- Se (elemental selenium) in Pmma, No. 51, (001) plane strained biaxially by -3%: LDA density of electronic states g(E) within roughly 0.2 eV on either side of the Fermi level 0.415 states/eV per atom, avg. Fermi velocity v$_{F}$ 10.05 10⁵ m/s
- La2PN in P4/mmm: MACE-MPA-0 (machine-learned potential) incompressibility 86 GPa
- SnPtS$_{4}$ in P$\bar{3}$m1, No. 164: LDA reciprocal of the direction-averaged inverse hole effective mass 1.295 mₑ
- Sr$_{8}$V$_{3}$Rh$_{2}$ in P$\bar{4}$m2, No. 115: PBE lattice parameter along the a axis 7.697 Å, cell length c 7.667 Å
- ordered PtCd$_{0.5}$Zn$_{0.5}$ in P4/mmm, No. 123: PET-OMat-S (machine-learned potential) formation energy -0.45 eV atom⁻¹
- PbZrO$_{3}$ (lead(II) zirconate) in Pm$\bar{3}$m, No. 221: HSE06@PBE calculated bandgap energy 3.49 eV
- C (carbon) in Fd$\bar{3}$m, No. 227, (001) plane strained biaxially by +2%: AIREBO (force field) ΔE vs. the undeformed cell 15.90 meV per atom, average in-plane stress (tensile positive) 21.54 GPa
- Si$_{3}$GeSn$_{2}$ in I$\bar{4}$m2, No. 119, at 1 GPa: PBE calculated bandgap energy 0.24 eV
- Ni in Fm-3m: LDA+SOC magnetic moment 0.64 Bohr magnetons per atom; vs measured: saturation moment per atom 0.6 μB (bulk value)
- KNa$_{2}$AuO$_{2}$ in Imm2, No. 44: MACE-MPA-0 (machine-learned potential) lowest optical-branch frequency at the BZ center (negative for an imaginary mode) -45.75 cm⁻¹
- HfMn$_{2}$ in P6$_{3}$/mmc, No. 194: r2SCAN density of electronic states g(E) within roughly 0.4 eV on either side of the Fermi level 1.160 states/eV per atom
- Fe$_{2}$Te$_{3}$ (ferric telluride) in P$\bar{3}$1c, No. 163: PET-OMat-S (machine-learned potential) incompressibility 74 GPa